First-principles data

Si, selenium at a substitutional site next to bismuth at a substitutional site, M_tot = 0 μ_B at q = +1, M_tot = 1 μ_B at q = 0 by DFT-r2SCAN (remark: it has rearranged away from the named sites; such barriers missed their lab check, and real ones can be far lower) => nonradiative electron capture barrier in the Marcus approximation, charge state +1 before capture 0.04 eV, hole capture barrier from Marcus theory (initial charge state 0) 2.41 eV
baddeleyite-type HfO2, substitutional lanthanum on the hafnium site next to substitutional carbon on the oxygen site, 4-fold Hf-coordinated O site, mean distance 2.20 Å, total magnetic moment 0 μB for q = -1 and 1 μB for q = -2, metastable configuration for q = -2 by DD-r2SCAN (remark: a lower electronic state was found; other motions may carry the capture; the host also self-traps holes; from an extrapolated curve; such barriers missed their lab check, and real ones can be far lower) => hole capture barrier from Marcus theory (initial charge state -2) 0.31 eV